Compound & Symmetry & System & lab value & Theory & Result \\
\hline
Si$_2$CO$_6$ & #5 & neutral interstitial H, supercell size: 36 atoms & - & PBE+D3(BJ) & net spin moment of the cell 1 μB; largest spin moment on one atom 0.414 μB \\
TaNbV2O10 & P1 & - & - & PBEsol & energy of formation -2.53 eV/atom \\
SiGeC2 & P-4m2 & (100) surface, 4.7 Å film, hydrogen-capped & - & r2SCAN & electron affinity 1.98 eV \\
ScInGaAlO$_6$ & #146 & - & - & PBE & volume 10.8 Å³/atom \\
InGaTe$_2$ & #166 & (11$\bar{2}$0) slab, t$_{film}$ = 4.2 Å & - & RPBE & surface energy 0.00 J/m2 \\
α-MoSi2 & I4/mmm & - & - & PBE & density of states within about 0.4 eV of the Fermi level 0.130 states/eV per atom \\
hexagonal germanium oxide & - & (0001) slab, t$_{film}$ = 5.7 Å & - & MACE-MPA-0 (machine-learned potential) & surface energy 1.52 J/m2 \\
ScSi$_2$NbO$_8$ & #119 & substitutional In impurity at the Si site (site 2 of 2), sublattice concentration 1/6 & - & PBE & substitution energy 7.55 eV \\
ZrSnS4 & P2/m & sheet, 2 layers & - & r2SCAN+D3(BJ) & mean distance to the nearest neighbour 2.554 Å; height between the outermost atoms 8.836 Å; mean spacing of the layers 5.920 Å \\
ZrGeO4 & Cmmm & (100) surface, 6.5 Å film & - & rigid-ion Morse (force field) & surface energy 2.21 J/m2 \\
Mg$_3$Li$_2$Au & #164 & - & - & PBEsol & density of states within about 0.4 eV of the Fermi level 0.342 states/eV per atom; energy of mixing from MgAu and MgLi in the Pm-3m structure -76.61 meV/atom \\
Si2GeSn & P-4m2 & Mg substituting for Sn, under +2% of biaxial strain in the (001) plane, 25% Mg & - & revTPSS & calculated gap between filled and empty levels 0.000 eV \\
CoFe & Cmmm & - & CoFe (CuZn type, Pm-3m): ordered moment = 3 μB (for Fe, ordered state) & LDA & density of states within about 0.2 eV of the Fermi level 0.855 states/eV per atom; mean Fermi velocity 3.738 10⁵ m/s; spin polarisation near the Fermi level -65.22 %; largest spin moment on one atom 2.665 μB \\
TaNbN$_2$ & - & (10$\bar{1}$0)-cut slab, approx. thickness 10 Å, C instead of the outermost N & - & PBEsol & work function 4.63 eV \\
NaBa3BiO6 & R-3c & - & - & LDA & volume 16.7 Å³/atom \\
MgI$_2$O$_6$ & #143 & ultrathin sheet, 1-layer & - & PBE+D3(BJ) & cleavage energy 0.93 J/m2 \\